Computed values

## 4H-SiC, O replacing C adjacent to Ti replacing Si (O_C–Ti_Si), most stable configuration of each charge state
HSE06 results
remark: not checked against measurements
(+2/+1) charge transition level above the VBM at -1.5% hydrostatic volume change: 1.592 eV
(+2/+1) charge transition level above the VBM at +1.5% hydrostatic volume change: 1.535 eV
CTL (+2/+1) referenced to the valence band edge, -2% in-plane biaxial strain on (001): 1.595 eV
CTL (+2/+1) referenced to the valence band edge, +2% in-plane biaxial strain on (001): 1.373 eV
(+2/+1) charge transition level above the VBM at -1% strain under uniaxial stress along [100], most favorable defect orientation: 1.535 eV
(+2/+1) charge transition level above the VBM at +1% strain under uniaxial stress along [100], most favorable defect orientation: 1.514 eV

## Co segregated at the Σ5 (210)[001] symmetric tilt grain boundary in fcc Ir, solute on the Ir site 2.8 Å away from the interface plane, boundary area of 0.83 nm² per solute atom
r2SCAN results
remark: this method missed its lab check
solute binding energy relative to a substitutional site in bulk Ir, negative if bound: -0.06 eV